First-principles data

| compound | system | method | remark | ground-state partial charge on O from Bader analysis [e] | Bader charge on O in the core-hole state, including the charge of the hole [e] |
|---|---|---|---|---|---|
| α-cristobalite SiO2(101) with 4.9 single silanols per nm² | surface O atom (bonded to Si, and to Ru of the adsorbate; 0.3 Å below the adsorbate-free surface's top heavy atom) beside the adsorbed product of the step O-H* + Ru(EtCp)(dmpd) → O-Ru(dmpd)* + EtCpH (dmpd = 2,4-dimethylpentadienyl), coverage 0.61 per nm² | r2SCAN on r2SCAN+rVV10 geometries | the product may have lower forms | -1.44 | -0.83 |